DFT results

We ran PBEsol+DMFT on the (100) surface of Sr2Mn3As2O2 [I4/mmm] (5.8 Å film) and found that its largest lasting moment of a d shell in the paramagnet is 4.635 μB and its largest instantaneous moment of a d shell is 4.672 μB. We ran WC on a (001)-oriented surface of rocksalt potassium bromide [Fm-3m] (19.7 Å thick film) and found that its ionization energy is 6.0 eV. As measured, KBr (Fm-3m) has an ionisation energy of 8.37 eV (photoelectric threshold). We ran GGA-PBEsol on nitrogen incorporated on the sulfur sublattice (N_S) (site 2 of 3) in γ-lithium tetrathiophosphate (site fraction 1/16) and found that its net spin moment of the cell is 1 μB and its largest spin moment on one atom is 0.228 μB. We ran GGA-PBEsol on a (11-20) film of SrAu2AgAl2 (approximately 9 Å thick, with Cd on the outermost Ag sites) (remark: doubtful) and found that its density of states within about 0.2 eV of the Fermi level is 0.448 states/eV per atom.